AgAl3As2Te2 in P-4m2 / r2SCAN+rVV10 / electron mass (in the ab plane) 0.28 m_e / electron mass (along c) 11 m_e
MnMg6CaO8 in P4/mmm / r2SCAN+U / mean Bader basin volume (Ca) 9.7 Å³ / mean Bader basin volume (Mg) 4.7 Å³ / mean Bader basin volume (Mn) 9.5 Å³ / mean Bader basin volume (O) 14.5 Å³
Ba2MnSe3 in Cmcm / r2SCAN+rVV10 / largest spin moment within a sphere 4.17 μB
PaCrPtO6 in P-31c / DFT-HSE06 / calculated least direct gap 3.35 eV / calculated band gap with spin-orbit coupling 3.28 eV